{"formula": "LaBePuN3 (lanthanum beryllium plutonium nitride)", "sg": "P-1", "xc": "r2SCAN shifted to the HSE06 gap", "static index of refraction (electronic only)": 2.88, "ion-clamped dielectric constant": 8.29, "n at 589 nm": 3.32, "long-wavelength refractive-index anisotropy": 0.297, "birefringence value (Δn) at λ = 589 nm": 0.695, "direct optical absorption onset E_onset at 1 μm⁻¹ [eV]": 1.62}
{"formula": "La2AgZn5 intermetallic", "sg": "Cmcm", "xc": "r²SCAN", "Zn 3d orbital occupancy per atom": 10, "occupied Zn 3d band center relative to the Fermi level [eV]": -7.32}
{"formula": "K2ZnSn intermetallic", "sg": "Cmcm", "xc": "r²SCAN", "cell volume per atom [Å³ per atom]": 35}
{"formula": "ScAg2Sb (scandium silver antimonide)", "sg": "P4/mmm", "xc": "r²SCAN", "unscreened free-carrier plasma energy ħω_p [eV]": 3.95, "lowest bare plasma energy over all polarisations [eV]": 2.65, "energy of the lowest plasmon mode [eV]": 12.91, "solar absorptance of an opaque sample [%]": 45, "luminous transmittance T_lum for a 10 nm thin film [%]": 24, "hyperbolic bandwidth [eV]": 0.00}
{"formula": "MgGaAlO4 (magnesium gallium aluminum oxide)", "sg": "P4122", "xc": "r²SCAN", "Ga 4s orbital occupancy per atom": 0.5, "mean energy of the filled gallium 4s states measured from the valence band edge [eV]": -5.17, "Ga 4p orbital occupancy per atom": 0.8, "mean energy of the filled gallium 4p states measured from the valence band edge [eV]": -3.15, "Al 3p orbital occupancy per atom": 0.6, "mean energy of the filled aluminum 3p states measured from the valence band edge [eV]": -3.15}
{"formula": "KNpTiO5 (potassium neptunium titanium oxide)", "sg": "C2/c", "xc": "r²SCAN", "NN Ti–O separation [Å]": 1.80, "NN Np–O separation [Å]": 2.08, "NN K–O separation [Å]": 2.63}
{"formula": "LiICl6", "sg": "C2/m", "xc": "r2SCAN+rVV10", "I 5p orbital occupancy per atom": 3.3, "Cl 3p orbital occupancy per atom": 5.4, "mean energy of the filled chlorine 3p states measured from the valence band edge [eV]": -1.50}
{"formula": "AmEuO6VZr", "sg": "Cm", "xc": "r2SCAN+U", "local magnetic moment on Eu [Bohr magnetons]": 6.48, "local magnetic moment on Am [Bohr magnetons]": 5.77, "local magnetic moment on V [Bohr magnetons]": 1.50}